Simulation summary

HSE06 predicts that Bi₃Ga₃InP (P3m1) has a volume of 30 Å³/atom.
HSE06 gives Al₆CoSi₂ (P-62m) a density of states within about 0.2 eV of the Fermi level of 0.157 states/eV per atom.
PBEsol gives MgTa₂Zr (P4mm) a lowest optical phonon at the zone centre (negative if imaginary) of 58.42 cm⁻¹.
HSE06 gives Al₂Pd₃Zn (P4/mmm) a density of states within about 0.2 eV of the Fermi level of 0.277 states/eV per atom, a shear modulus (Hill average) of 58.34 GPa, a Young's modulus (Hill average) of 155.6 GPa, an elastic constant C11 of 195.8 GPa, an elastic constant C12 of 142.5 GPa and an elastic constant C13 of 128.4 GPa.